Simulation summary

Q: What does RPBE ΔSCF on r2SCAN+rVV10 geometries give for a Cr atom (in C4CrO4; bonded to 4 C, and to 3 Rh of the surface) of reacted Cr(CO)6 (split into C4CrO4 (on Rh) and 2 × CO (on Rh)) on clean Rh(111) (adsorbed at an areal density of 1.01/nm²) (remark: its lab check passed, but had no case like this; its calibration, in a metal, may not carry over; other products may be lower; less sure for a transition metal in a compound)?
A: The Cr 2p3/2 BE (vs. EF, one-point calibration to experiment) is 573.92 eV.